Simulation summary

We ran r2SCAN on r2SCAN+rVV10 geometries on the reaction Ge-S + HBr → Ge-Br + H-S of one molecule with one Ge-S bond in a-GeS₂ (local geometry of one site selected for a low transition state: Ge–S 2.21 Å, Ge–S–Ge 99°, 4 S nearest neighbours at the attacked Ge, 2 Ge at the leaving S) (remark: the same calculation in r2SCAN+rVV10 missed its lab check on reaction energies; a learned potential made the glass; the attacked bond doesn't fully break) and found that its energy of the product minus that of the free molecule plus the empty glass is 0.09 eV. When a Ga atom (bonded to 4 O; 3.25 Å from the defect) at an O vacancy holding two H (charge +2; as one H on metal and a hydroxyl; the missing O was bonded to 2 In and 2 Ga; nearest metals Ga at 1.8 Å, Ga at 1.9 Å, In at 2.7 Å, In at 3.2 Å and Ga at 3.5 Å) in amorphous In-Ga oxide (In:Ga = 2:1) is calculated with HSE06 on r2SCAN geometries (remark: such values missed their lab check; a learned potential made the glass; includes a lasting rearrangement of the glass), the ⁷¹Ga NMR quadrupolar coupling parameter C_Q is 19.2 MHz. When Rh on In's site in InAl3As4 [P-43m] (an ordered alloy, with the pure elements as reservoirs) is calculated with HSE06 hybrid DFT (remark: a hybrid suits this metal reservoir poorly; not checked against measurements), the formation energy in the -2 charge state with the Fermi level at the valence band maximum is 4.65 eV. When HCl adsorbed on Si-terminated tetragonal WSi2(112) precovered with 12.1 F per nm² (1.24 nm² cell) is calculated with optB88-vdW//rev-vdW-DF2 (remark: the same calculation in rev-vdW-DF2 missed its lab check on clean surfaces; the surface itself rearranges; the layer has a lower arrangement that the search missed; the search may have missed a lower arrangement of the layer; may include a further rebuilding of the surface), the adsorption energy, with more negative values meaning stronger binding is -0.32 eV and the adsorption energy difference from the bare surface (positive if weaker) is -0.02 eV. When a C atom (in C6H8Ir; bonded to H, 2 C and Ir; one of 4 alike) of the adsorbed product of the step O-H* + Ir(MeCp)(chd) → O-Ir(chd)* + MeCpH (chd = 1,3-cyclohexadiene) on α-cristobalite SiO2(101) with 4.9 single silanols per nm² (coverage 0.61 per nm²) is calculated with r2SCAN on r2SCAN+rVV10 geometries (remark: the product may have lower forms), the C Bader charge (ground state) is -0.04 e, the final-state partial charge on C from Bader analysis, including the charge of the core hole is -1.08 e, the extra electrons in the adsorbate's Bader volumes with the core hole relative to the ground state (overestimate of charge transfer) is 0.16 and the spread of the C 1s initial-state shifts across like atoms (highest minus lowest) is 0.07 eV. We ran LDA on r2SCAN+rVV10 geometries on a shorted capacitor of tetragonal (P42/nmc) HfO2 (100) between RuAl(110) electrodes (8 cation planes thick, clamped to the polar phase's lattice, pseudocubic indices, fourfold axis in the plane along the polar phase's long axis, CsCl-type RuAl strained to fit the film, abrupt single-domain model) (remark: the same calculation in HSE06 missed its lab check; the film's middle turned polar) and found that its interfacial EC − EF (top and bottom average) is 1.16 eV and its ΦBp (mean of top and bottom interfaces) is 3.10 eV. When an isolated aluminum adatom on the (110) surface of copper subjected to 3% tensile biaxial strain is calculated with RPBE (remark: the same calculation in r2SCAN+rVV10 missed its lab check on metal adatoms; the adatom is metastable, as it's lower once it enters or rearranges the surface), the energy of adsorption from the free atom (negative for stable adsorption) is -3.348 eV. When a Ga atom (bonded to 4 O; 3.18 Å from the defect) at an O vacancy (charge +2; the missing O was bonded to 3 In; nearest metals In at 2.1 Å, In at 2.2 Å, In at 2.4 Å, Ga at 3.2 Å and In at 3.3 Å) in amorphous InGaZnO₄ is calculated with r2SCAN meta-GGA (remark: not checked against measurements; a learned potential made the glass; without the cell's charged background, about 0.2 eV higher per unit of positive charge; with the core hole its sign may differ), the initial-state contribution to the Ga 1s binding energy shift from the average over Ga atoms in the defect-free film is 0.06 eV and the ΔEB(Ga 1s, initial state) with respect to the same site in the defect-free cell is 0.18 eV. When the aqueous equilibrium [Ca(H2O)8]²⁺ + C2H4O7P2⁴⁻ ⇌ [Ca(C2H4O7P2)(H2O)5]²⁻ + 3 H2O (ligand, in any protonation state: 1-hydroxyethane-1,1-diphosphonate) is calculated with PBE0-D3(BJ)/SMD//B3LYP-D4 with 12 explicit outer waters (remark: the same calculation in ωB97M-V/SMD missed its lab check; the method's mean absolute error on like measurements is 3.3 log units), the log stability constant (log₁₀ K) at 25 °C is 13.5. When an O atom (in C5H7CuO2; bonded to C and Cu) of the adsorbed product of the step Cu(acac)2 → Cu(acac)* + acac* on bare Al(111) (coverage 0.91 per nm²) is calculated with r2SCAN ΔSCF on r2SCAN+rVV10 geometries (remark: its lab check passed, but had no case like this; the product may have lower forms), the O 1s core-level binding energy (CLBE, Fermi-level reference, aligned to one measured peak) is 531.59 eV. We ran ωB97M-V/SMD//B3LYP-D4 on the aqueous cleavage of the Si-O bond of SiF3-OSi(OH)3 (a cluster model of SiO2) by HF (6 further explicit waters, etchant at 1 mol/L, associative path) (remark: this method missed its lab check) and found that its G_rel of the reactant complex (RC) at 25 °C, with the infinitely separated reactants set to zero is 10.9 kJ/mol, its Gibbs free energy difference ΔG at 25 °C of transition state 1 (Si-F formation accompanied by H transfer) with respect to the sum of the isolated reactants is 23.5 kJ/mol, its free energy of intermediate 1 (adduct) at 25 °C with respect to the separated reactants is -17.8 kJ/mol, its ΔG of TS2 vs. separated reactants (Si–O formation, 25 °C) is 3.2 kJ/mol, its G(INT2, adduct) − G(separated reactants) at 25 °C is -13.3 kJ/mol and its G(TS3, H transfer) − G(isolated reactants) at 25 °C is -11.8 kJ/mol. When Si₃H₈* → SiH₃SiH₂* + SiH₃* on silicon-terminated C54-TiSi₂(111) with 10.3 preadsorbed CH₃/nm² (slab cell with a surface area of 1.36 nm²) is calculated with r2SCAN+rVV10//rev-vdW-DF2 (remark: the same calculation in rev-vdW-DF2 missed its lab check on clean surfaces' barriers; the layer has a lower arrangement that the search missed; the surface itself rearranges; may include a further rebuilding of the surface; only an estimate, as no saddle converged), the transition-state energy referenced to the vapour-phase reactant is 2.70 eV. We ran r2SCAN meta-GGA on O at a substitutional site next to S at a substitutional site in cubic diamond (C) (lowest-energy configuration for each charge state) and found that its (+/2+) defect level above the top of the valence band is 0.65 eV, its shift per unit pressure of the (+2/+1) defect level measured from the valence band edge, ET − EV is 7 meV/GPa and its ∂(E_CBM − ε(+2/+1))/∂P is -2 meV/GPa. We ran ωB97M-V/C-PCM//B3LYP-D4 on aqueous Si-N acid hydrolysis of SiF₃-N(SiH₃)₂ (SiN cluster model) with H₃O⁺ (extra explicit waters: 2, etchant: 1 M, mechanism: associative) (remark: this method missed its lab check) and found that its Gibbs free energy of the fourth transition state (Si-N bond cleavage) relative to the separated reactants at 25 °C is 49.1 kJ/mol and its G(product complex) − G(separated reactants) at 25 °C is -16.6 kJ/mol. We ran r2SCAN with semicore states on an O atom (bonded to 3 Ga at 1.82 to 1.96 Å) in amorphous In-Ga oxide (In:Ga = 1:5) (defect-free, quenched sample 8) (remark: such values missed their lab check; a learned potential made the glass) and found that its oxygen-17 quadrupolar coupling C_Q is 6.21 MHz. We ran r2SCAN meta-GGA on a suspended 0.93 nm diameter [100]-oriented nanowire of ZrSi₂ [No. 63] (15 atoms per unit cell, composition Zr₅Si₁₀, T = 300 K, transport along the wire axis) (remark: not checked against measurements; partly reconstructed from the ideal cut; magnetic here, unlike the bulk, perhaps spuriously; its moments gain little, and may vanish with more k-points) and found that its ballistic conductance at -0.2 eV relative to the Fermi level is 3.03 G₀, its ballistic conductance at -0.1 eV relative to the Fermi level is 1.58 G₀, its ballistic conductance at +0.1 eV relative to the Fermi level is 2.67 G₀ and its ballistic conductance at +0.2 eV relative to the Fermi level is 3.60 G₀. When an O atom (neighbours Ga at 1.86 Å (which has 4 O), Zn at 1.89 Å (4 O), Zn at 2.02 Å (4 O); 3.76 Å from the defect) at an O vacancy holding one H (charge -1; as H on metal; the missing O was bonded to 2 In and 1 Ga; nearest metals Ga at 2.0 Å, In at 2.4 Å, In at 2.4 Å, Zn at 3.1 Å and Ga at 3.1 Å) in amorphous In-Ga-Zn-O (In:Ga:Zn = 2:1:3) is calculated with r2SCAN meta-GGA (remark: such values missed their lab check; a learned potential made the glass; it may ionize in a larger cell; metals trap two of the electrons, and in HSE06 such forms are almost never as stable as charge +1; includes a lasting rearrangement of the glass; the sign means little, as η is near 1), the oxygen-17 quadrupolar coupling C_Q is 2.94 MHz and the asymmetry parameter of the nuclear quadrupole interaction is 0.95. When Si-H bond oxidation by H₂O₂ in aqueous solution (Si cluster model SiH(SiH₃)₂-H) (multistep oxidation in 1 M etchant with 4 extra explicit solvent waters) is calculated with ωB97M-V/SMD//B3LYP-D4 (remark: this method missed its lab check; the change with temperature is unreliable), the activation free energy at 80 °C (largest rise from the reactants or any earlier minimum) is 154.5 kJ/mol and the lg(k/s⁻¹) per bond from Eyring theory at 80 °C and c(etchant) = 1 mol/L is -10.0. We ran r2SCAN meta-GGA on PtAl₂ [No. 225] (cubic fluorite, shear plane (001), shear direction [110], all other σij = 0) and found that its relative change in shear-plane spacing at 1.4% shear strain is 0.0 %, its relative change in shear-plane spacing at 3.5% shear strain is -0.1 % and its relative change in shear-plane spacing at 7% shear strain is -0.4 %. We ran rev-vdW-DF2 on a cluster of 5 cobalt atoms on hydroxylated monoclinic HfO₂(-111) with 2.3 terminal OH per nm² and 2.3 bridging OH per nm² (putative global minimum, unreacted with the surface) (remark: the same calculation in r2SCAN+rVV10 missed its lab check; rests on an intact structure that is metastable against reacting with the surface) and found that its reaction energy for dissociation into adsorbed fragments of 3 and 2 atoms is 1.77 eV. When a Ca-on-Al substitution next to an O monovacancy in sapphire (Al₂O₃) (charge +2, spin 1/2, about C1 symmetry, nucleus: Al with 6 O at 1.84 to 2.02 Å, 2.02 Å from the atom with the most spin) is calculated with DD-PBE0 on HSE06 geometries (remark: the isotropic part lacks core polarization), the ²⁷Al Fermi contact coupling A_iso is -11.8 MHz and the ²⁷Al dipolar hyperfine coupling b (A∥ = a_iso + 2b) is 1.04 MHz. When a Li-on-Mg substitution next to a N-on-O substitution in rock-salt MgO (charge +3, spin 1/2, about Cs symmetry, nucleus: Li with 3 O at 1.84 to 1.85 Å, 1 N at 1.86 Å and 3 Mg at 2.45 Å, part of the defect, 1.86 Å from the atom with the most spin) is calculated with HSE06 hybrid DFT, the isotropic HFCC of ⁷Li is 27.0 MHz, the ⁷Li dipolar hyperfine coupling T (A∥ = a_iso + 2T) is 5.08 MHz, the e²qQ/h for ⁷Li is -0.36 MHz, the nuclear quadrupole coupling asymmetry η is 0.03, the Voronoi atomic spin population ρ is 0.032 electrons and the l = 0 projected spin population in the atom's PAW sphere is 0.003 electrons. We ran B3LYP-D4/C-PCM on the first intermediate in the aqueous cleavage of the Ga-O bond of Ga(OH)2(H2O)-OSi(OH)3 (a cluster model of a silicate of Ga) by H2O2 (keeping its O-O bond) (3 further explicit waters, etchant at 1 mol/L, a path on which the metal first binds the new group; at this point: with the bond whole and a new group other than water on the metal) and found that its r(Ga–O_leaving) is 1.844 Å. We ran HISS on a regular O atom (as a self-trapping site) near the interface of amorphous HfO2 on amorphous In3GaZn2O8 (4.3 Å into the amorphous In3GaZn2O8 from interface 2, at a site bonded to 3 In, Fermi level at the VBM of amorphous In3GaZn2O8) (remark: one site in one model; not checked against measurements) and found that its E_f(0) vs. as-built neutral site is 0.00 eV.